First-principles data

Formula & Space group & System & Theory & Remark & Result & experimental value \\
\hline
orthorhombic ordered PtGe$_{0.5}$Sn$_{0.5}$ & Pmma & - & DFT-HSE06 & - & electronic density of states near the Fermi level (within about 0.4 eV) 0.324 states/eV per atom & - \\
rhombohedral Cs$_{4}$RbCuSb$_{2}$ & R$\bar{3}$m & uniaxial strain ∥ [1$\bar{1}$00]: -1% & DFT-HSE06 & - & atomic volume 45 Å³ per atom & - \\
trigonal FePb$_{2}$C$_{6}$N$_{6}$ & P$\bar{3}$ & - & rVV10 & doubtful & directionally averaged hole effective mass (harmonic mean) 1.952 m0 & - \\
ZrPd & P4/nmm & - & PET-MAD-S 1.6 (machine-learned potential) & - & atomic volume 19 Å³ per atom & - \\
tetragonal LaHgGa$_{2}$Al$_{4}$ & P4/mmm & - & DFT-HSE06 & - & calculated VBM–CBM gap 0.0 eV & - \\
rhombohedral MnCr$_{2}$PbSe$_{6}$ & R3 & - & BLYP & - & net magnetic moment μ 0.9 μB/atom & - \\
MgSn2HgTe4 & P2/m & - & DFT-r2SCAN & - & atomic volume 30 Å³ per atom & - \\
CrWB4 & P6/mmm & - & DFT-PBEsol & - & mass density 9.566 g/cm3; mean nearest-neighbour (NN) spacing 1.926 Å; lattice parameter a 2.996 Å; lattice parameter c 12.47 Å; average nearest-neighbor distance at the 12-coordinate W site 2.392 Å & - \\
orthorhombic Hf$_{3}$NbCN$_{3}$ & Amm2 & -1.5% (001) biaxial strain & LAK & - & calculated VBM–CBM gap 0.0 eV & - \\
MnB & Cmcm & +3% biaxial strain in the (001) plane, other dimensions held & HISS & - & calculated VBM–CBM gap 0.0 eV & unstrained MnB (Pnma): band gap = 0 eV (a metal, no gap) \\
tetragonal Y$_{5}$CoHg$_{4}$ & P4/mmm & at p = 1 GPa & DFT-PBEsol & - & calculated VBM–CBM gap 0.0 eV & - \\
rhombohedral InSc$_{2}$Al$_{4}$N$_{7}$ & R3m & -1% (0001) biaxial strain & evGW0@r²SCAN & - & calculated VBM–CBM gap 2.8 eV & - \\
orthorhombic GeSiCSn & I2$_{1}$2$_{1}$2$_{1}$ & uniaxial strain ∥ [010]: +2% & evGW@r²SCAN & - & calculated VBM–CBM gap 0.9 eV & - \\
trigonal Tl$_{2}$Se & P$\bar{3}$m1 & - & WC & - & atomic volume 31 Å³ per atom & - \\
EuS2 & P21/c & - & DFT-PBEsol & - & net magnetic moment μ 2.1 μB/atom & - \\
dimorphite (As$_{4}$S$_{3}$) & - & under biaxial strain of +1% in the (001) plane, other dimensions fixed & SevenNet-0+D3(BJ) (machine-learned potential) & doubtful: it relaxed to a cell whose proportions differ from the given one's by over 8% & strain energy per atom 0.456 meV per atom; mean in-plane stress σ$_{∥}$ (positive = tensile) 0.280 GPa & - \\
NaSbTe2 & Amm2 & P1 order with 50% unlike pairs & DFT (LDA) & doubtful: it includes the strain energy of another functional's geometry & energy relative to the C2/c ordering -37.04 meV per atom & - \\
triclinic YBrClI & P$\bar{1}$ & - & DFT-PBEsol & - & ΔH$_{f}$ -2.0 eV per atom & - \\
YBO2Se & Cmc21 & +2.4% uniaxial strain along [010] & DFT-r2SCAN & - & atomic volume 20 Å³ per atom & - \\
monoclinic Cu$_{2}$CdGeS$_{4}$ & C2 & - & DFT-HSE06 & - & energy relative to the I$\bar{4}$2m ordering 13.94 meV per atom & - \\
Cu2ZnGeS4 (CZGeS) & Ama2 & +1.5% biaxial strain in (100), no Poisson relaxation & DFT-PBEsol & - & calculated VBM–CBM gap 0.0 eV & unstrained Cu2ZnGeS4 (phase not stated): band gap = 2.0 eV (direct) \\
monoclinic ZrTaSn$_{2}$S$_{8}$ & P2/m & under biaxial strain of +2.4% in the (100) plane, other dimensions fixed & r²SCAN+D3(BJ) & - & electronic density of states near the Fermi level (within about 0.4 eV) 0.208 states/eV per atom; strain energy per atom 8.694 meV per atom; mean in-plane stress σ$_{∥}$ (positive = tensile) 2.544 GPa & - \\
rhombohedral Pb$_{2}$SbTaO$_{6}$ & R$\bar{3}$ & at p = 6 GPa & GLLB-SC & - & calculated minimum direct band gap 2.115 eV & - \\
CoGe2 & C2/m & - & DFT-PBEsol & - & electronic density of states near the Fermi level (within about 0.2 eV) 0.471 states/eV per atom & - \\